Calculated properties

With DD-r2SCAN, we obtain for Be on Si's site next to Mg on Si's site in 4H-SiC (P63mc) (on the hexagonal site of Si and the hexagonal site of Si, net spin 1 μB at charge -1 and 0 μB at charge -2, in a metastable form at charge -2) (remark: the spin is unsure; such barriers missed their lab check, and real ones can be far lower) a nonradiative electron capture barrier in the Marcus approximation, charge state -1 before capture of 2.12 eV and a Marcus barrier for valence-band hole capture by the -2 charge state of 0.51 eV.
Calculations on Ga on In's site next to a vacancy of In in bixbyite In2O3 (Ia-3) (on the In site with 6 O neighbours at a mean 2.18 Å and the In site with 6 O neighbours at a mean 2.19 Å, net spin 1 μB at charge -2 and 0 μB at charge -3, in a metastable form at charge -2) with HSE06 (remark: one charge is never the lowest (negative U); the carrier changes its orbital on the way; the host also self-traps holes; such barriers missed their lab check, and real ones can be far lower) yield a Marcus barrier for valence-band hole capture by the -3 charge state of 0.12 eV.